Calculated properties

Task: estimate the r2SCAN meta-GGA result for Rh2CrGe [I4/mmm, tetragonal].
Answer: maximum magnetic moment on an individual atom 2.85 Bohr magnetons, magnetisation μ_0M 0.00 T, modulus of the electron spin polarization P(E_F) 0.0 % and energy advantage of parallel spin alignment over the best alternative arrangement -193 meV per magnetic atom

As measured, MoO3 (Pnma) has a density of 4.7 g/cm³ (given as relative density). As measured, MoO3 (rhombic, Pnma) has a cohesive energy of 5.5367 eV per atom (0 K).
Task: estimate the r2SCAN meta-GGA result for MoO3-II.
Answer: ρ 4.60 g cm⁻³, energy above the convex hull of competing phases 28 meV/atom and cohesion energy 5.58 eV atom⁻¹